Simulation summary

ωB97M-V/C-PCM//B3LYP-D4 with no outer waters predicts that the ligand substitution [Mn(H<sub>2</sub>O)<sub>6</sub>]²⁺ + NO<sub>3</sub>⁻ ⇄ [Mn(NO<sub>3</sub>)(H<sub>2</sub>O)<sub>5</sub>]⁺ + H<sub>2</sub>O in aqueous medium (ligand, in any protonation state: nitrate) (remark: the same calculation in ωB97M-V/SMD missed its lab check) has a decadic logarithm of the complexation constant at 25 °C of 3.7.

r2SCAN-D4/SMD//B3LYP-D4 with no outer waters predicts that the aqueous ligand exchange [YCl(H<sub>2</sub>O)<sub>7</sub>]²⁺ + Cl⁻ → [YCl<sub>2</sub>(H<sub>2</sub>O)<sub>6</sub>]⁺ + H<sub>2</sub>O (remark: the same calculation in ωB97M-V/SMD missed its lab check; the method's mean absolute error on like measurements is 8.8 log units) has a decadic logarithm of the complexation constant at 25 °C of 5.6.